DFT results

compound & symmetry & case & functional & hole effective mass (harmonic mean over directions) [mₑ] \\
\hline
monoclinic O$_5$TaV & Pm & under 3 GPa & DFT (PBE) & 1.801 \\